Computed values

| Formula | Symmetry | Theory | Remark | Result |
|---|---|---|---|---|
| Sc2InC | R-3m | anisotropic Eliashberg theory in PBEsol | - | anisotropic Eliashberg T_c 0.0 K |
| CsRbGeF4 | Pnma | r2SCAN+rVV10 | - | calculated density 4.22 g/cm³; energy relative to competing phases 81 meV atom⁻¹; cohesive energy per atom 4.05 eV/atom |
| magnesium phosphide | R-3c, #167 | r2SCAN+rVV10 | without LO-TO splitting | top zone-centre optical mode 359 cm⁻¹ |
| Os2LaBaN4 | I4/mmm, #139 | DFT (r2SCAN) | - | E_f -0.65 eV/atom |
| wolframite-type InVO4 | P2/c | r2SCAN+rVV10 | - | E_f -2.28 eV/atom |
| ScAgCs2Cl6 | Fm-3m, #225 | hybrid DFT (HSE06) | - | theoretical minimum direct band gap 4.92 eV |
| Sn6NiLu2 | Cmmm, #65 | DFT (r2SCAN) | - | photon-energy span of the hyperbolic band 0.00 eV; chroma C* 3; L* 81; CIELAB a* 1; b* 3; smallest eigenvalue of the plasma frequency tensor 2.99 eV |
| CaNiN | P4/mmm | r2SCAN+rVV10 | - | E_f -0.75 eV/atom |
| Hf3CN2 | P-3m1, #164 | r2SCAN, for the best-conducting or the mean polarisation | above a zero of ε1 at 2.66 eV that is too damped to count | energy of the first plasmon for the polarisation of highest conductivity or averaged over polarisations 19.19 eV |
| Re2Si | Pnma, #62 | DFT (r2SCAN) | - | calculated density 16.12 g/cm³; energy relative to competing phases 19 meV atom⁻¹; cohesive energy per atom 6.82 eV/atom; electronic density of states at the Fermi level N(E_F) 0.52 per eV per atom |
| CaZnF4 | I41/a | hybrid DFT (HSE06) | - | theoretical band gap E_g 7.84 eV |
| KLuZnS3 | Cmcm | HSE06+D3 | - | theoretical minimum direct band gap 3.74 eV; calculated density 4.61 g/cm³ |